rVV10 gives GeSeTe (Pmm2) a minimum optical phonon frequency ω_min at the Γ point (imaginary modes negative) of 22.68 1/cm.
BEEF-vdW gives CaNiPt3O8 (R-3m) a largest local magnetic moment (spin contribution) of 1.585 Bohr magnetons.
rVV10 predicts that a sheet of HfZrS2Se2 (C2/m) (2 layers) has a directionally averaged hole effective mass (harmonic mean) of 0.227 m_e.
HISS gives a Nb5Mn4Ru(110) slab (P4/mmm) (4.3 Å film) (remark: doubtful) a work function of 4.25 eV.
r²SCAN gives a Co3Ag(11-20) slab (P-6m2) (7.7 Å film) a calculated band gap of 0.00 eV.
OFR2 gives a neutral Sn-on-Ag antisite (site 1 of 2) in Ag2SnSb (P21/m) (32-atom cell, from the pure elements) (remark: doubtful: it includes the strain energy of another functional's geometry) an E_form of 0.26 eV.
HISS predicts that the (11-20) surface of Co3Zn (R-3m) (3.8 Å film) (remark: doubtful: the cells may be in different spin or electronic states, so their differences needn't come from the stated change) has an electronic DOS in a window of about ±0.2 eV centered on the Fermi energy of 0.132 states/eV per atom, a spin polarization near EF of 56.33 % and a largest local magnetic moment (spin contribution) of 1.979 Bohr magnetons.
r²SCAN gives a Na3VBr6(100) slab (C2) (10.1 Å film) a largest local magnetic moment (spin contribution) of 2.017 Bohr magnetons.
PBEsol predicts that a neutral nickel-site vacancy (next to 12 Ni) in Ni4Zn (R-3m) (35-atom cell, Ni-rich) has an E_form of 1.74 eV.
optB88-vdW predicts that neutral antisite rhodium on the palladium sublattice in RhPd2Cu5 (I4/mmm) (32-atom cell) has an electronic DOS in a window of about ±0.4 eV centered on the Fermi energy of 0.902 states/eV per atom.
PBEsol predicts that CaNiSiGe2 (I4mm) has a minimum optical phonon frequency ω_min at the Γ point (imaginary modes negative) of 129.0 1/cm.
SevenNet-0 (machine-learned potential) predicts that NbMo5Pt2 (P-4m2) has a formation enthalpy of -0.29 eV atom⁻¹.
optPBE-vdW gives Pd2Ga (P-1) an electronic DOS in a window of about ±0.4 eV centered on the Fermi energy of 0.312 states/eV per atom.
N12 gives Sn substituting for Ge in Rh3Ge2 (P-3m1) (1 in 12) (remark: doubtful) an electronic DOS in a window of about ±0.4 eV centered on the Fermi energy of 0.332 states/eV per atom.
r²SCAN predicts that an indium substitutional on tantalum in wolframite-type scandium tantalate (1 in 8) has a net spin magnetic moment per cell of 2 Bohr magnetons and a largest local magnetic moment (spin contribution) of 0.749 Bohr magnetons.
r²SCAN+SOC predicts that a Sr2IrGe(010) slab (Amm2) (11.8 Å film) (remark: doubtful: it includes the strain energy of another functional's geometry) has an E_surf of 0.86 J m⁻².
mBEEF predicts that Rb2MgCl2I2 (I4/mmm) has an electron effective mass m* of 0.47 m_e.
BEEF-vdW predicts that Ti2Ru4Ni2AlSi3 (I4mm) has an electronic DOS in a window of about ±0.4 eV centered on the Fermi energy of 0.546 states/eV per atom.
SevenNet-0 (machine-learned potential) predicts that Ta3MoRu10Co2 (I4/mmm) has a formation enthalpy of -0.13 eV atom⁻¹.
optB88-vdW gives a scandium substitutional on titanium in TiAg4 (C2/m) (1 in 6) an electronic DOS in a window of about ±0.4 eV centered on the Fermi energy of 0.643 states/eV per atom.
BEEF-vdW predicts that a Sc5CoAg4(101) slab (P4/mmm) (9.6 Å film) has a magnetic moment per atom of 0.03 μB/atom.
PBEsol predicts that CsGaSe2 (C2/c) (remark: without LO-TO splitting) has a highest optical phonon frequency at Γ of 283 1/cm.
r²SCAN gives a neutral arsenic-site vacancy (site 4 of 4) in InGa6As4Sb3 (P1) (28-atom cell) a calculated HOMO-LUMO gap of 0.000 eV.
r²SCAN predicts that the (110) surface of NbAu2Zn3 (P4/mmm) (8.1 Å film) has a mean nearest-neighbor separation of 2.699 Å, a film thickness t from the outermost nuclear positions of 6.376 Å and a closest atom–atom distance of 2.663 Å.
r²SCAN predicts that a SrMgPdAg(11-20) slab (R3m) (4.6 Å film) has an E_surf of 0.80 J m⁻².
r²SCAN predicts that a Mn2Fe3Co2(110) slab (C2/m) (3.8 Å film) has a calculated band gap of 0.00 eV.
PET-OMAD-S (machine-learned potential) gives a neutral indium-site vacancy in In2GaAl3Sb6 (P-4m2) (24-atom cell, from the pure elements) an E_form of 2.38 eV.
AM05 gives a neutral Sn vacancy in LaAg4Sn (F-43m) (24-atom cell) an electronic DOS in a window of about ±0.4 eV centered on the Fermi energy of 0.264 states/eV per atom.
PBEsol gives a neutral Se vacancy in a sheet of Mg2SeI2 (35-atom cell) an ionization potential of 4.79 eV.
r²SCAN+rVV10 gives Bi substituting for S (site 7 of 7) in W3SnS7Se (P3m1) (1 in 21) a lattice parameter a of 3.304 Å, a c of 25.25 Å, a mean dopant-site bond length (CN = 3) of 2.867 Å and an atomic volume change ΔΩ/Ω0 of 2.249 %.
HSE12 predicts that IrPdCo2Si2 (P4mm) (remark: doubtful: it relaxed to a cell whose proportions differ from the given one's by over 8%) has an electronic DOS in a window of about ±0.4 eV centered on the Fermi energy of 0.180 states/eV per atom, a spin polarization near EF of 2.80 % and a largest local magnetic moment (spin contribution) of 1.765 Bohr magnetons.
HSE06 predicts that Ba4Bi2S (I4/mmm) has a formation enthalpy of -1.38 eV atom⁻¹.